Calculated properties

Calculations on a surface O atom (bonded to 3 Hf, and to Mo of the adsorbate; 0.4 Å below the adsorbate-free surface's top heavy atom) beside reacted MoF6 (split into F5Mo (on Hf and O) and F (on Hf)) on bare monoclinic HfO2(-111) (coverage 0.76 per nm²) with r2SCAN on r2SCAN+rVV10 geometries (remark: other products may be lower) yield a ground-state Bader charge of O of -1.28 e and a Bader charge of O with the core hole (hole charge included) of -0.82 e.
Calculations on an O atom (bonded to 2 Si at 1.64 to 1.68 Å and 1 Ti at 2.49 Å; 2.4 Å into the amorphous SiO2 from the electrode's outer plane) in a stack of TiN(001)/a-SiO2/TiN(001) stack with 1.7 extra O atoms per nm² with r2SCAN (remark: one small model of the interface) yield a ground-state Bader charge of O of -1.68 e and an on-site electron population difference, core-hole state minus ground state, in bands within ~1 eV of EF of 0.00.
Calculations on an O atom (bonded to 1 Si at 1.64 Å and 2 Mo at 2.15 to 2.16 Å; 1.6 Å into the amorphous SiO2 from the electrode's outer plane) in a stack of amorphous SiO2 between Mo(110) electrodes with 1.8 more O per nm² with r2SCAN (remark: one small model of the interface; the stack has a lower, rebuilt form) yield a ground-state Bader charge of O of -1.47 e and an on-site electron population difference, core-hole state minus ground state, in bands within ~1 eV of EF of -0.03.
With r2SCAN, we obtain for O_Si at the (111) extrinsic stacking fault in silicon carbide (SiC) (No. 216) (charge state 0) a Bader charge of O at the site nearest the fault plane of -0.85 e, a nearest-neighbour distance of O at the site closest to the fault plane of 1.55 Å, a QTAIM charge of O at a site remote from the fault of -0.85 e, a dNN(O) far from the fault of 1.551 Å and a relaxation volume Ω_rel in the bulk-like region distant from the fault of 1.1 Å3.
With r2SCAN, we obtain for the Ge_Ga-O_i associate in beta-gallium oxide (charge -1, on the Ga site with 4 O at 1.84 to 1.87 Å, atom: O with 1 Ge at 1.81 Å, 2 Ga at 1.92 to 2.04 Å and 2 O at 2.30 to 2.33 Å, part of the defect) a ground-state Bader charge of O of -1.31 e.
Calculations on Ag on Hf's site in HfZrO4 (Pc) (polar orthorhombic phase, Hf and Zr in alternate (001) planes, charge -3) with r2SCAN yield a Bader charge of one O atom 2.2 Å from the defect center of -1.25 e, a ⟨q_Bader⟩ over 2 O atoms at 2.3 Å from the defect centre of -1.27 e, a ⟨q_Bader⟩ over 3 O atoms at 2.5 Å from the defect centre of -1.29 e, a Bader charge of one O atom 2.6 Å from the defect center of -1.29 e, a Bader charge of one O atom 3.2 Å from the defect center of -1.33 e and a ⟨q_Bader⟩ over 2 Zr atoms at 3.4 Å from the defect centre of 2.65 e.
With r2SCAN, we obtain for Sn_Al in α-alumina (charge state -1) a ⟨q_Bader⟩ over 3 O atoms at 2.2 Å from the defect centre of -1.62 e, a ⟨q_Bader⟩ over 3 O atoms at 2.4 Å from the defect centre of -1.63 e, a ⟨q_Bader⟩ over 3 Al atoms at 2.9 Å from the defect centre of 2.51 e, a Bader charge of one Al atom 3.0 Å from the defect center of 2.51 e, a ⟨q_Bader⟩ over 3 O atoms at 3.0 Å from the defect centre of -1.68 e and a ⟨q_Bader⟩ over 2 Al atoms at 3.1 Å from the defect centre of 2.51 e.
With r2SCAN, we obtain for Zr_Ge in rutile germanium dioxide (No. 136) (charge 0, atom: O with 2 Ge at 1.86 to 1.87 Å and 1 Zr at 2.04 Å, 2.0 Å from the defect) a ground-state Bader charge of O of -1.31 e and an O Bader charge variation ΔQ with respect to the perfect lattice of -0.02 e.
With r2SCAN, we obtain for Br on O's site in bixbyite In2O3 (Ia-3) (charge +3) a Bader charge of one O atom 3.2 Å from the defect center of -1.26 e, a ⟨q_Bader⟩ over 3 O atoms at 3.3 Å from the defect centre of -1.26 e, a net Bader charge of one indium atom located 3.3 Å from the center of the defect, for the lower-valued of 2 kinds of site there of 1.87 e, a q_Bader(In) for one atom 3.3 Å from the defect center (higher of 2 distinct values at this distance) of 1.94 e, a Bader charge of one In atom 3.4 Å from the defect center of 1.93 e and a Bader charge of one In atom 3.6 Å from the defect center of 1.93 e.
With r2SCAN on r2SCAN+rVV10 geometries, we obtain for an O atom (bonded to Ru; one of 4 alike) of gaseous ruthenium tetroxide (RuO4) (isolated molecule) a ground-state Bader charge of O of -0.55 e and a Bader charge of O with the core hole (hole charge included) of -0.34 e.
Calculations on an O atom (bonded to C; O-C 1.18 Å) of intact adsorbed Co(CO)3(NO) on adsorbate-free Si(100) with buckled Si-Si dimers in a p(2×2) arrangement (adsorption density 0.85 nm⁻²) with r2SCAN on r2SCAN+rVV10 geometries (remark: less sure, as electrons probably drifted into a level that the hole pulls down) yield a Bader charge of O with the core hole (hole charge included) of -0.71 e and an adsorbate Bader electron gain in the core-hole state (overstates charge transfer) of 0.54.
Calculations on a surface O atom (bonded to Si, and to Hf of the adsorbate; level with the adsorbate-free surface's top heavy atom; one of 2 alike) beside the adsorbed product of the step O-H* + O-Hf(NEtMe)3* → (O)2Hf(NEtMe)2* + HNEtMe (earlier: Hf(NEtMe)4 binds at O-H and loses NEtMe as HNEtMe) on hydroxylated α-cristobalite SiO2(101) (single silanols, 4.9 OH/nm²) (adsorption density 0.61 nm⁻²) with r2SCAN on r2SCAN+rVV10 geometries (remark: the product may have lower forms) yield a ground-state Bader charge of O of -1.46 e, a Bader charge of O with the core hole (hole charge included) of -0.83 e and a spread of the O 1s initial-state shifts across like atoms (highest minus lowest) of 0.12 eV.
Calculations on Hf_Y in cubic yttrium oxide (No. 206) (defect charge +1, Y site with CN = 6, host d(Y–O) = 2.25–2.33 Å) with r2SCAN yield a ⟨q_Bader⟩ over 4 O atoms at 2.1 Å from the defect centre of -1.43 e, a ⟨q_Bader⟩ over 2 O atoms at 2.2 Å from the defect centre of -1.44 e, a ⟨q_Bader⟩ over 6 Y atoms at 3.5 Å from the defect centre of 2.20 e, a ⟨q_Bader⟩ over 2 O atoms at 4.0 Å from the defect centre of -1.47 e and a Bader charge of one Y atom 4.0 Å from the defect center of 2.21 e.
Calculations on Sb on La's site in hexagonal La2O3 (P-3m1) (charge -2, on the O site with 4 La at 2.37 to 2.45 Å) with r2SCAN yield a Bader charge of one O atom 0.9 Å from the defect center of -1.36 e, a Bader charge of one O atom 2.6 Å from the defect center of -1.37 e, a Bader charge of one La atom 2.6 Å from the defect center of 2.03 e, a Bader charge of one La atom 2.9 Å from the defect center of 2.07 e, a Bader charge of one La atom 3.0 Å from the defect center of 2.08 e and a Bader charge of one O atom 3.2 Å from the defect center of -1.40 e.
Calculations on Cl on O's site next to F on O's site in monoclinic ZrO2 (P21/c) (charge +2, on the O site with 3 Zr at 2.05 to 2.16 Å) with r2SCAN yield a Bader charge of one O atom 3.3 Å from the defect center of -1.36 e, a Bader charge of one O atom 3.4 Å from the defect center of -1.33 e, a ⟨q_Bader⟩ over 2 O atoms at 3.5 Å from the defect centre of -1.29 e, a Bader charge of one O atom 3.7 Å from the defect center of -1.29 e, a Bader charge of one O atom 3.9 Å from the defect center of -1.35 e and a Bader charge of one Zr atom 3.9 Å from the defect center of 2.64 e.
With r2SCAN, we obtain for diffusion of interstitial O in tungsten (W) (No. 223) (highest-energy TS for 3D migration, O neighbors: 5 W) a net Bader charge of oxygen of -1.26 e and a V_Bader(O) of 7.9 Å3.
Calculations on an O atom (bonded to 3 Hf at 2.11 to 2.53 Å and 1 Ta at 2.23 Å; 2.2 Å into the monoclinic HfO2(001) from the electrode's outer plane) in a stack of monoclinic HfO2(001) slab confined between the (001) faces of two TaN electrodes with r2SCAN (remark: one small model of the interface; the stack has a lower, rebuilt form) yield a ground-state Bader charge of O of -1.42 e and an on-site electron population difference, core-hole state minus ground state, in bands within ~1 eV of EF of 0.00.
With r2SCAN on r2SCAN+rVV10 geometries, we obtain for an O atom (bonded to C and Al; one of 3 alike) of gaseous triethoxoaluminium (Al(OEt)3) (molecule in isolation) a ground-state Bader charge of O of -1.40 e and a Bader charge of O with the core hole (hole charge included) of -0.77 e.
Calculations on a surface O atom (bonded to Ga, and to W of the adsorbate; 0.2 Å below the adsorbate-free surface's top heavy atom) beside intact adsorbed WF6 on bare a-InGaZnO4 surface (adsorption density 0.86 nm⁻²) with r2SCAN on r2SCAN+rVV10 geometries (remark: one small patch, and a learned potential made the glass; partly dissociated, with a bond stretched by over 18%; a bond of the surface opens) yield a ground-state Bader charge of O of -1.02 e and a Bader charge of O with the core hole (hole charge included) of -0.65 e.
Calculations on a surface O atom (bonded to 3 Mo, and to Al of the adsorbate; 0.2 Å above the adsorbate-free surface's top heavy atom; one of 2 alike) beside reacted AlCl3 (split into AlCl2 (on O) and Cl (on Mo)) on p(2×1)-O/Mo(110) (0.5 ML, threefold hollow) (adsorption density 0.89 nm⁻²) with r2SCAN on r2SCAN+rVV10 geometries (remark: other products may be lower) yield a ground-state Bader charge of O of -1.35 e, a Bader charge of O with the core hole (hole charge included) of -0.87 e and a spread of the O 1s initial-state shifts across like atoms (highest minus lowest) of 0.11 eV.
Calculations on the Al_Zn-V_Zn associate in wurtzite zinc oxide (No. 186) (charge state -1) with r2SCAN yield a Bader charge of one O atom 1.2 Å from the defect center of -1.43 e, a ⟨q_Bader⟩ over 2 O atoms at 2.4 Å from the defect centre of -1.44 e, a ⟨q_Bader⟩ over 2 Zn atoms at 2.7 Å from the defect centre of 1.27 e, a Bader charge of one O atom 2.7 Å from the defect center of -1.24 e, a Bader charge of one Zn atom 2.8 Å from the defect center of 1.27 e and a Bader charge of one O atom 2.8 Å from the defect center of -1.25 e.
With r2SCAN on r2SCAN+rVV10 geometries, we obtain for an O atom (in C9H10O2Ru; bonded to C, and to Si of the surface) of reacted RuCpEt(CO)2 (inserted into a surface Si-N bond) on amorphous Si3N4 with areal densities of 4.3 × 10¹⁴ NH2/cm² and 4.3 × 10¹⁴ NH/cm² (adsorption density 0.86 nm⁻²) (remark: one small patch, and a learned potential made the glass; the surface is metastable, as it has a lower form; other products may be lower) a ground-state Bader charge of O of -1.42 e, a Bader charge of O with the core hole (hole charge included) of -0.84 e and an adsorbate Bader electron gain in the core-hole state (overstates charge transfer) of 0.24.
With r2SCAN on r2SCAN+rVV10 geometries, we obtain for a surface O atom (bonded to 3 Ru, and to Hf of the adsorbate; 0.1 Å above the adsorbate-free surface's top heavy atom) beside intact adsorbed HfCp(NMe2)3 on (0001) face of ruthenium with 25% of its hcp hollows filled by oxygen in a 2×2 superstructure (adsorption density 0.99 nm⁻²) a ground-state Bader charge of O of -1.06 e and a Bader charge of O with the core hole (hole charge included) of -0.75 e.
With r2SCAN on r2SCAN+rVV10 geometries, we obtain for an O atom (bonded to C; O-C 1.14 Å) of intact adsorbed CoCp(CO)2 on adsorbate-free CoSi2(111) cut to expose an intact Si-Co-Si sandwich layer (adsorption density 0.91 nm⁻²) (remark: partly dissociated, with a bond stretched by over 18%) a ground-state Bader charge of O of -1.15 e, a Bader charge of O with the core hole (hole charge included) of -0.73 e and an adsorbate Bader electron gain in the core-hole state (overstates charge transfer) of 0.80.